Calculated properties

According to HLE17, the (11-20) surface of SrPdGa2 in R-3m (10.8 Å film) has an electron work function of 4.00 eV.
At the HSE12 level, a film, in (11-20) orientation, of IrCuS2 (thickness t ≈ 14 Å (ordered-cell indices), Ru substitution at the outermost Ir sites) (remark: doubtful: this k-mesh is coarse for a metal) shows an electron work function of 4.96 eV.
According to DFT (LDA), a freestanding sheet of TeAsCl in P3m1 (3 monolayers) (remark: doubtful) has an electron work function of 3.52 eV.
At the HISS level, the (100) surface of Nb3Ru4Cu in I4/mmm (4.4 Å film) shows an electron work function of 4.56 eV.
According to DFT (PBEsol), Hf3Se4(010) in C2/m (8.9-Å-thick slab) has an electron work function of 4.03 eV.
At the WC level, the (110) surface of Sr4CaZn in P4/mmm (11.1 Å film) shows an electron work function of 2.62 eV.
According to WC, Co2YLa(010) in Amm2 (4.0-Å-thick slab) (remark: doubtful) has an electron work function of 2.01 eV.
At the DFT (r2SCAN) level, Rh-site Ni in a sheet of RhSbS3 (1/8 substitution) shows an electron work function of 5.36 eV.